{"formula": "amorphous multicomponent oxide with In, Ga and Zn cations in a mole ratio of 4:2:3", "case": "Zn atom (bonded to 4 O at 1.93 to 2.02 Å), pristine, quenched model 6", "xc": "LAK on r2SCAN geometries", "remark": "such values missed their lab check; a learned potential made the glass; the sign means little, as η is near 1", "quadrupole coupling C_Q of ⁶⁷Zn [MHz]": -14.1}
{"formula": "the gas-phase dissociation WOCl4⁻ → WOCl3 + Cl⁻", "xc": "ωB97M-V//ωB97X-D3(BJ)", "remark": "not checked against measurements", "dissociation energy at 0 K [eV]": 3.02}
{"formula": "cod adsorbed on Ir(211)", "case": "cod: 1,5-cyclooctadiene", "xc": "r2SCAN+rVV10//rev-vdW-DF2", "remark": "the same calculation in rev-vdW-DF2 missed its lab check", "adsorption energy (negative if bound) [eV]": -3.78, "formation energy (against CH4(g) and H2(g)) [eV]": 5.43}
{"formula": "amorphous InGaZnO4 (cooled at 270 K/ps)", "case": "O atom (bonded to 2 In and 2 Zn at 1.91 to 2.25 Å), defect-free, quenched sample 1", "xc": "HSE06 on r2SCAN geometries", "remark": "such values missed their lab check; a learned potential made the glass", "quadrupole coupling C_Q of ¹⁷O [MHz]": 1.88}
{"formula": "CH3CCC(CH3)O adsorbed on CsCl-type RuSi(110) with Ru/Si termination", "xc": "rev-vdW-DF2", "remark": "this method missed its lab check", "adsorption energy (negative if bound) [eV]": -2.59, "formation energy (against CH4(g), H2O(g) and H2(g)) [eV]": 4.87}
{"formula": "a single Rh adatom at an A step (with a square microfacet), with W in every second site of its edge, of Rh(111)", "xc": "transition-state theory on r2SCAN+rVV10 with PBEsol's prefactor", "remark": "this method missed its lab check on barriers; the slab's magnetism may be an artefact; the added element's arrangement is assumed", "rate per path of descending the step by a hop (25 °C) [s⁻¹]": 310000, "rate per path of descending the step by a hop (100 °C) [s⁻¹]": 7.6e+06, "rate per path of descending the step by a hop (250 °C) [s⁻¹]": 2.9e+08, "rate per path of descending the step by a hop (400 °C) [s⁻¹]": 2.2e+09}
{"formula": "sinoite (Si2N2O)", "case": "antisite nitrogen on the oxygen sublattice neighboring hydrogen in an interstitial position, charge +1, spin 1/2, about Cs symmetry, nucleus: N with 3 Si at 1.70 to 1.74 Å, 2.7 Å from the atom with the most spin, mean of 2 alike", "xc": "HSE", "principal ¹⁴N hyperfine value (smallest in size) [MHz]": 1.37, "principal ¹⁴N hyperfine value (middle in size) [MHz]": 1.46, "principal ¹⁴N hyperfine value (largest in size) [MHz]": 21.9, "core-polarization part of the isotropic ¹⁴N hyperfine coupling [MHz]": -6.67}
{"formula": "gas-phase reaction W(CO)5(thf) → W(CO)4(thf) + CO", "case": "thf: tetrahydrofuran", "xc": "a collision-limit estimate on CCSD(T)//PBE0-D3(BJ)", "remark": "not checked against measurements", "log10 of an upper bound on the high-pressure rate constant in s⁻¹ (200 °C)": 1.6, "log10 of an upper bound on the high-pressure rate constant in s⁻¹ (300 °C)": 4.4, "log10 of an upper bound on the high-pressure rate constant in s⁻¹ (400 °C)": 6.4}
{"formula": "AlCl3 on F- and NH-terminated β-Si3N4(0001) (6.0 and 6.0 per nm², respectively)", "case": "adsorbed as the whole molecule, 0.67 per square nanometre", "xc": "HSE06-D3//r2SCAN+rVV10", "remark": "not checked against measurements", "adsorption energy (against half a free Al2Cl6 molecule) [eV]": -0.43}
{"formula": "reaction MoH2Cl4(g) + e⁻ → MoHCl4⁺(g, rearranged) + H⁻(g) + e⁻", "xc": "PBE0-D3(BJ)//ωB97X-D3(BJ)", "remark": "not checked against measurements; the neutral has a lower form", "thermochemical threshold energy at 0 K [eV]": 8.96}
{"formula": "five-coordinate site of α-AlF3(01-12)", "case": "reaction Al(C2H5)* + F* + C2H6(g) → Al(C2H5)2* + HF(g) at a top Al atom (originally bonded to 5 F), 1.92 nm² surface cell", "xc": "HSE06-D3(BJ)//r2SCAN+rVV10", "remark": "not checked against measurements; a state may be metastable", "reaction energy of the ligand's uptake [eV]": 3.80}
{"formula": "formation of SiClOC(CH3)(CHC(CH3)(O))* and Cl* from SiCl2OC(CH3)(CHC(CH3)(O))* on MnP-structured RhSi(011) terminated by Si atoms (axes chosen so that b < a < c)", "xc": "RPBE//rev-vdW-DF2", "remark": "not checked against measurements", "reaction energy (each species adsorbed separately) [eV]": -0.88}
{"formula": "ZnTe", "sg": "F-43m", "case": "Frank partial of vacancy type, Burgers vector 1/3⟨111⟩, line along ⟨110⟩, fault plane (111), lowest core structure found, dipole array with cores 20 Å apart", "xc": "r²SCAN", "remark": "not checked against measurements", "shortest Zn-Te bond (at the Te core) [Å]": 2.54, "longest Zn-Te bond (at the Te core) [Å]": 2.81, "Te-Te bond length (at the Te core) [Å]": 2.85}
{"formula": "hydrogen-covered silicon (001) 2×1 surface", "case": "reaction Ge2H6(g) + H* → GeH3* + GeH4(g) (exchange with a surface group; the molecule's Ge atom gives one of its own H atoms to the leaving group, and takes the surface's) at a surface Ge atom next to Ge, 2.36 nm² surface cell", "xc": "HSE06-D3(BJ)//r2SCAN+rVV10", "remark": "not checked against measurements", "activation barrier (from the adsorbed state) [eV]": 1.70, "transition-state energy (relative to the separated reactants) [eV]": 1.16, "reverse barrier (from the adsorbed products) [eV]": 1.85, "overall barrier (largest rise from any state to a later one, desorption included) [eV]": 1.70}
{"formula": "[Y(H2O)8]3+ in water", "case": "square antiprismatic, spin multiplicity 1", "xc": "B3LYP-D4/C-PCM with 12 explicit outer waters", "mean bond length from Y to water [Å]": 2.410, "mean number of hydrogen bonds donated to the outer waters": 14, "mean number of hydrogen bonds accepted from the outer waters": 3.5}
{"formula": "the reaction AlH2Cl* → AlHCl* + H* on Al-terminated Al3Ta(110)", "xc": "rev-vdW-DF2", "remark": "this method missed its lab check; the top lies below the separated reactants or products", "activation barrier from the adsorbed reactant [eV]": 0.54, "energy of the transition state relative to the gas-phase reactant [eV]": -1.57}